Calculated properties

1. rhombohedral Au3LiTe2 [R-3m]: r2SCAN+rVV10 theoretical band gap Eg 1.58 eV
2. monoclinic AgBr5La2S [Cm]: r2SCAN meta-GGA theoretical band gap Eg 2.60 eV
3. orthorhombic O2PRb3S2 [Pnma]: HSE06 hybrid DFT theoretical band gap Eg 4.66 eV
4. cubic BiCs3F6 [Fm-3m]: HSE06 hybrid DFT theoretical band gap Eg 5.76 eV
5. Li7TaO4F4 [I4/mmm]: DD-r2SCANH with spin-orbit coupling theoretical band gap Eg 5.32 eV
6. orthorhombic Cl3K [Pnnm]: DD-r2SCANH theoretical band gap Eg 5.53 eV
7. monoclinic Cl4Cs2Hg [P2_1/c]: r2SCAN meta-GGA theoretical band gap Eg 3.55 eV
8. shannonite (CO4Pb2): HSE06 hybrid DFT theoretical band gap Eg 4.47 eV
9. orthorhombic CrO3 [Ama2]: GW (G0W0 from r2SCAN) theoretical band gap Eg 4.23 eV; vs experiment: optical gap 2.0 eV
10. cubic AsBa3Br3 [Pm-3m]: r2SCAN+rVV10 theoretical band gap Eg 1.14 eV
11. tetragonal AsKMn2Se [I4mm]: HSE06 hybrid DFT theoretical band gap Eg 1.72 eV
12. orthorhombic GeI4Li2 [Fmm2]: HSE06 hybrid DFT theoretical band gap Eg 1.96 eV